First-principles data

Within DFT (PBEsol), HgPbSn2Te4 (P2/m) is found to have a bulk elastic modulus of 47 GPa. Within rVV10, the hafnium zirconium molybdenum telluride HfZrMoTe6 (P3m1) is found to have an elastic stiffness c33 of 45.55 GPa, an elastic stiffness c44 of 18.95 GPa and a Poisson's ratio (Voigt–Reuss–Hill average) of 0.238. Mo2W2Se7S (Cm) (-0.5% uniaxial strain along [001]) was studied in rVV10, where its V/N equals 21 Å³ per atom. Within DFT-LDA, ordered MgSn0.75Ge0.25As2 (P1) is found to have a hole eff. mass (directional harmonic avg.) of 0.141 m0.